r2SCAN ΔSCF on r2SCAN+rVV10 geometries predicts that an O atom (in C4CoO4; bonded to C; O-C 1.14 Å; one of 2 alike) of reacted Co2(CO)8 (split into 2 × C4CoO4 (on Cu)) on bare Cu(111) (coverage 1.14 per nm²) (remark: its lab check passed, but had no case like this; other products may be lower; a charge-transfer final state, so the main line may lie higher) has an O 1s binding energy (referenced to the Fermi level, calibrated to one measured line) of 533.18 eV.
r2SCAN ΔSCF predicts that an O atom (bonded to 3 Hf at 1.98 to 2.45 Å; 2.7 Å from the defect's centre; 2.6 Å into the amorphous HfO2 from the electrode's outer plane) at a Ti vacancy (in the electrode's outer plane against the amorphous HfO2) in a stack of amorphous HfO2 and amorphous SiO2 between TiN(001) electrodes with 1.7 more O per nm² (remark: atoms' shifts narrowly missed their lab check; one small model of the interface; the stack has a lower, rebuilt form; the oxide's binding energies are probably too high) has an O 1s BE (vs. EF, calibrated to one measured line) of 530.42 eV.
r2SCAN ΔSCF on r2SCAN+rVV10 geometries predicts that an O atom (in C2H3O2; bonded to C, and to Zn of the surface) of reacted acetic acid (split into C2H3O2 (on Zn) and H (on O)) on hydroxylated wurtzite ZnO(10-10) (OH_t 3.0 nm⁻², OH_br 3.0 nm⁻², H2O 3.0 nm⁻²) (surface coverage 0.75 nm⁻²) (remark: other products may be lower) has an O 1s BE (vs. E_vac of the adsorbate-free surface, one-point calibration to experiment) of 536.31 eV, a ΔEB(O 1s) relative to the substrate line of 1.36 eV, an initial-state component of the O 1s binding energy shift with respect to the substrate line of 0.11 eV and a ΔBE_final(O 1s) vs. substrate peak of 1.25 eV.
HSE06 ΔSCF on r2SCAN+rVV10 geometries predicts that an O atom (bonded to S and Zn of the surface; O-surface S 1.65 Å, O-surface Zn 1.99 Å) of reacted O3 (split into 3 × O (on S and Zn)) on bare zinc-blende ZnS(110) (surface coverage 0.82 nm⁻²) (remark: its lab check passed, but had no case like this; other products may be lower) has an O 1s BE (vs. E_vac of the adsorbate-free surface, one-point calibration to experiment) of 536.48 eV.